Se-substituted tetragonal Hf0.5Zr0.5O2 (P42/nmc) with Se on 1.56% of the anion sites, no applied stress, one SQS realization with cell contents Hf16Zr16O63Se / r2SCAN+rVV10 (remark: the tetragonal cell is distorted, and is tetragonal only on average) / effective coordination number of Hf: 6.4 / d_mean(Hf), bond length: 2.132 Å / effective coordination number of Zr: 6.2 / d_mean(Zr), bond length: 2.136 Å / effective coordination number of O: 3.2 / d_mean(O), bond length: 2.135 Å
Ca-substituted polar orthorhombic Hf0.5Zr0.5O2 with Ca on 6.25% of cation sites and 3.12% of the O sites vacant to compensate it, (001) epitaxial film, -2% biaxial strain, alloy modeled by one Hf15Zr15Ca2O62 SQS / r2SCAN+rVV10 / effective coordination number of Hf: 6.7